First-principles data

Zr7As4 (space group P-1), neutral As interstitial, 44-atom cell; HSE12s (remark: doubtful: the average over energy may be far from the value at the Fermi level itself, and can even change the other way); density of electronic states g(E) within roughly 0.4 eV on either side of the Fermi level 0.484 states/eV per atom
FePd₃ (space group P6₃/mmc); DFT (PBEsol); density of electronic states g(E) within roughly 0.4 eV on either side of the Fermi level 0.875 states/eV per atom; spin polarization near the Fermi level -41.92 %; largest atomic spin magnetic moment 3.288 μB; vs measured: FePd3 (Pm-3m): ordered moment 2.86 μB (for Fe, ordered alloy, neutron diffraction)
Ba₄In₂O (space group P2₁/m); vdW-DF2; density of electronic states g(E) within roughly 0.4 eV on either side of the Fermi level 0.835 states/eV per atom
Fe₂Au₄Pd₃ (space group C2/m); AM05; density of electronic states g(E) within roughly 0.4 eV on either side of the Fermi level 0.832 states/eV per atom; spin polarization near the Fermi level -62.88 %; largest atomic spin magnetic moment 3.185 μB
Au₂Zn₂In (space group P4/mbm); optPBE-vdW; density of electronic states g(E) within roughly 0.4 eV on either side of the Fermi level 0.310 states/eV per atom
TaMoS₄ (space group P6̄m2), neutral Ta-on-Mo antisite (TaMo), 24-atom cell; rev-vdW-DF2; density of electronic states g(E) within roughly 0.4 eV on either side of the Fermi level 0.489 states/eV per atom
Yb₂CN₂O₂ (space group P3̄m1), N-site S (SN), 1 in 8; r²SCAN+SOC; density of electronic states g(E) within roughly 0.4 eV on either side of the Fermi level 2.604 states/eV per atom
W₂AlInO₈ (space group Pmmm); DFT (PBEsol); density of electronic states g(E) within roughly 0.4 eV on either side of the Fermi level 0.261 states/eV per atom
auricupride (AuCu₃), Cu-site Mg (MgCu), 4.17% Mg; HSE06 hybrid DFT (remark: doubtful); density of electronic states g(E) within roughly 0.4 eV on either side of the Fermi level 0.242 states/eV per atom
Sr₂IrCu₃Ga₄ (space group P4̄m2), neutral missing Sr atom (VSr), 30-atom cell; DFT (PBEsol); density of electronic states g(E) within roughly 0.4 eV on either side of the Fermi level 0.504 states/eV per atom
CaNb₃O₈ (space group P1), Nb-site Zr (ZrNb) (site 3 of 3), 1 in 9; r2SCAN meta-GGA; density of electronic states g(E) within roughly 0.4 eV on either side of the Fermi level 0.217 states/eV per atom
HfNb5C3N3 (space group P3m1), Zr substituting for Hf, 1 in 4; DFT (PBEsol); density of electronic states g(E) within roughly 0.4 eV on either side of the Fermi level 0.335 states/eV per atom
ZrNbAl4 (space group F-43m), Hf substituting for Zr, 1 in 4; HSE06 hybrid DFT; density of electronic states g(E) within roughly 0.4 eV on either side of the Fermi level 0.340 states/eV per atom
RuCo4Cu9 (space group P-6m2), Au substituting for Cu (site 3 of 5), 3.7% Au; r2SCAN meta-GGA; density of electronic states g(E) within roughly 0.4 eV on either side of the Fermi level 0.590 states/eV per atom; spin polarization near the Fermi level -34.28 %; total magnetic moment per cell 24.03 μB; largest atomic spin magnetic moment 1.959 μB
TaVGe (space group P6̄2m), vanadium-site Sn (Sn(V)), 1 in 9; HSE06 hybrid DFT; density of electronic states g(E) within roughly 0.4 eV on either side of the Fermi level 0.283 states/eV per atom; spin polarization near the Fermi level -3.74 %; total magnetic moment per cell 9.734 μB; largest atomic spin magnetic moment 1.753 μB
CaYAgIn (space group F4̄3m), neutral Y-on-Ca antisite (YCa), 32-atom cell; r²SCAN+D3(BJ)-ATM; density of electronic states g(E) within roughly 0.4 eV on either side of the Fermi level 0.486 states/eV per atom
VMo₄Si₁₀ (space group I4/mmm); DFT (PBEsol); density of electronic states g(E) within roughly 0.4 eV on either side of the Fermi level 0.212 states/eV per atom; GH 179.1 GPa; Young's modulus (Voigt–Reuss–Hill average) 419.5 GPa; stiffness matrix element C11 373.2 GPa; stiffness matrix element C12 144.5 GPa; stiffness matrix element C13 95.13 GPa
HfTaNi₆ (space group P6̄m2), Ni-site Al (AlNi) (site 1 of 2), 1 in 18; SOGGA; density of electronic states g(E) within roughly 0.4 eV on either side of the Fermi level 0.562 states/eV per atom
La₂PtSe (space group R3̄m), Se-site S (SSe), 1 in 7; r2SCAN meta-GGA; density of electronic states g(E) within roughly 0.4 eV on either side of the Fermi level 0.706 states/eV per atom
Y₃AgIn₅ (space group P31m), neutral missing Y atom (VY), 27-atom cell; HSE06 hybrid DFT; density of electronic states g(E) within roughly 0.4 eV on either side of the Fermi level 0.328 states/eV per atom
hexagonal FeGe (space group P6/mmm), Fe-site Al (AlFe), 1 in 18; HSE06 hybrid DFT; density of electronic states g(E) within roughly 0.4 eV on either side of the Fermi level 0.318 states/eV per atom; spin polarization near the Fermi level 0.14 %; total magnetic moment per cell 40.43 μB; largest atomic spin magnetic moment 2.698 μB
ZrTiNbN₃ (space group C2/c), neutral Nb-on-Zr antisite (NbZr), 36-atom cell; HSE12; density of electronic states g(E) within roughly 0.4 eV on either side of the Fermi level 0.285 states/eV per atom
Mg₂PdAu₄Zn (space group P4/mmm), Au-site Hg (HgAu), 1 in 16; r²SCAN+rVV10+SOC; density of electronic states g(E) within roughly 0.4 eV on either side of the Fermi level 0.290 states/eV per atom
TiMo₂Se₆ (space group P3m1), neutral missing Mo atom (VMo) (site 1 of 2), 36-atom cell; HISS; density of electronic states g(E) within roughly 0.4 eV on either side of the Fermi level 0.256 states/eV per atom